First-principles data

* RaCrS₂ (P4/nmm), under biaxial strain of +3% in the (001) plane: r2SCAN meta-GGA net spin moment 1.00 μB per atom
* Cu₆In₂BiSb (P-6m2): DFT (PBEsol) heat of formation 0.18 eV/atom
* SrPbSCl₂ (P2/m): HSE06 hybrid DFT calculated direct band gap 2.996 eV, harmonic average of the effective mass of holes over crystal directions 1.617 m₀
* cubic KOsO₃: r2SCAN meta-GGA Poisson's ratio from the Hill-averaged bulk and shear moduli 0.276, polycrystalline longitudinal sound velocity 6.875 km/s, transverse acoustic velocity v_T in polycrystalline form 3.822 km/s, θ_D from the mean sound velocity 558.2 K
* MnNi5Cu6 (Immm): DFT (PBEsol) average DOS within approximately ±0.4 eV of the Fermi level 1.020 states/eV per atom, spin polarization near the Fermi level -14.63 %, largest local magnetic moment (spin contribution) 3.387 μB
* C₄H₇BrINS₂ (Cc), under 6 GPa pressure: DSH calculated direct band gap 4.177 eV
* NbRu (Pm-3m), at the lattice parameters of VRu: PET-OMat-S (machine-learned potential) bulk modulus K 465 GPa
* ZrAl₅C₄ (P3m1): DFT-LDA average DOS within approximately ±0.2 eV of the Fermi level 0.315 states/eV per atom